Computed values

* Ti5Se4 (I4/m), Cd substituting for Ti (7-fold site), 1 in 15: r2SCAN meta-GGA substitution energy 2.41 eV
* MgRh3In2 (P-3m1), Pb substituting for In, 1 in 12: HSE06 hybrid DFT substitution energy 0.75 eV
* zinc metavanadate (ZnV₂O₆) (C2, monoclinic), palladium at the zinc position (Pd_Zn), 1 in 4: SG4 (remark: doubtful: it includes the strain energy of another functional's geometry) substitution energy 2.33 eV
* Ba₂MgAu₆Al (R3̄m, rhombohedral), europium at the barium position (Eu_Ba), 1 in 6: MACE-MPA-0 (machine-learned potential) substitution energy 0.45 eV
* double perovskite strontium aluminum tantalate, sodium at the strontium position (Na_Sr), 1 in 8: DFT (PBEsol) substitution energy 4.52 eV
* CaPt3PdB (P6/mmm), Cu substituting for Pd, 1 in 6: HSE06 hybrid DFT substitution energy 0.09 eV
* gray tin (tin), substitutional niobium (Nb_Sn), 1 in 32: MACE-MPA-0 (machine-learned potential) substitution energy 2.41 eV
* kyanite (Al2SiO5) (P-1), Zn substituting for Al (site 2 of 4), 1 in 8: r2SCAN meta-GGA substitution energy 6.50 eV
* B20 nickel monosilicide (P2₁3, cubic), beryllium at the silicon position (Be_Si), 1 in 16: DFT (PBEsol) substitution energy -0.92 eV
* ScNi₂B (P3₂12, trigonal), copper at the nickel position (Cu_Ni), 1 in 18: r2SCAN meta-GGA substitution energy 0.82 eV
* tetragonal PbTiO3 (P4mm), Ru substituting for Ti, 1 in 8: DFT (PBEsol) substitution energy 7.12 eV
* kesterite-type Cu₂ZnGeTe₄, sodium at the copper position (Na_Cu) (site 2 of 2), 1 in 8: r2SCAN+SOC (remark: doubtful: it includes the strain energy of another functional's geometry) substitution energy -0.89 eV
* 6H-silicon carbide (P6₃mc, hexagonal), chromium at the silicon position (Cr_Si) (site 3 of 3), 1 in 24: HSE06 hybrid DFT (remark: doubtful: it includes the strain energy of another functional's geometry) substitution energy 2.85 eV
* Fr2ThAt6 (Fm-3m), I substituting for At, 1 in 24: r2SCAN meta-GGA substitution energy -0.17 eV
* triclinic copper tungstate, calcium at the tungsten position (Ca_W), 1 in 4: r2SCAN meta-GGA (remark: not the ground state) substitution energy 5.27 eV
* Cu3Au-type Ni₃Sn, gallium at the nickel position (Ga_Ni), 1 in 24: DFT-LDA (remark: doubtful: it includes the strain energy of another functional's geometry) substitution energy 0.03 eV
* tetragonal SrTiO3 (I4/mcm), Au substituting for Ti, 1 in 8: HSE06 hybrid DFT (remark: doubtful: it includes the strain energy of another functional's geometry) substitution energy 12.32 eV
* LaIr₄B₄ (P4₂/n, tetragonal), aluminum at the boron position (Al_B), 1 in 16: HSE06 hybrid DFT substitution energy 0.44 eV
* ordered Mg₀.₂₅Hg₀.₇₅Te (P4̄3m, cubic), silver at the mercury position (Ag_Hg), 1 in 12: PET-OMAD-S (machine-learned potential) substitution energy 0.48 eV
* HfSnS4 (Imma), Bi substituting for Hf, 1 in 4: DFT (PBEsol) substitution energy 4.36 eV
* Hf₂TiInC (P2/m, monoclinic), scandium at the hafnium position (Sc_Hf), 1 in 12: HSE06 hybrid DFT substitution energy -0.54 eV
* YScPt (P31m, trigonal), titanium at the yttrium position (Ti_Y), 1 in 9: PET-OMAD-S (machine-learned potential) substitution energy 1.20 eV
* Ga₃N₂P (Imm2, orthorhombic), silicon at the phosphorus position (Si_P), 1 in 5: AM05 (remark: doubtful: it includes the strain energy of another functional's geometry) substitution energy 1.78 eV
* ScNi₄Ga (F4̄3m, cubic), cobalt at the nickel position (Co_Ni), 1 in 16: SevenNet-l3i5 (machine-learned potential) substitution energy 0.30 eV
* ZrTiTe4 (P2/m), Sn substituting for Ti, 1 in 4: r2SCAN+D3(BJ) substitution energy 2.40 eV
* Hf₅Si₃ (P6₃/mcm, hexagonal), iron at the hafnium position (Fe_Hf) (15-fold site), 1 in 20: DFT (PBEsol) substitution energy 2.31 eV
* YSc₆N₇ (Immm, orthorhombic), oxygen at the nitrogen position (O_N) (site 4 of 4), 1 in 14: HSE06 hybrid DFT substitution energy -2.90 eV
* ferric arsenate (FeAsO₄) (C2, monoclinic), tin at the iron position (Sn_Fe), 1 in 4: r2SCAN meta-GGA substitution energy 1.12 eV
* zirconium monotelluride (ZrTe) (P6̄m2, hexagonal), sulfur at the tellurium position (S_Te), 1 in 18: HSE06 hybrid DFT (remark: doubtful: it includes the strain energy of another functional's geometry) substitution energy -0.75 eV
* Cs₃SO₄F (P4̄3m, cubic), chlorine at the fluorine position (Cl_F), 1 in 4: mBEEF (remark: doubtful: it includes the strain energy of another functional's geometry) substitution energy 1.98 eV
* Zr₂N₂Te (P3̄m1, trigonal), niobium at the zirconium position (Nb_Zr), 1 in 12: r2SCAN meta-GGA substitution energy 2.12 eV
* AuSnSb (P213), S substituting for Sb, 1 in 8: PET-OMat-S (machine-learned potential) substitution energy -0.08 eV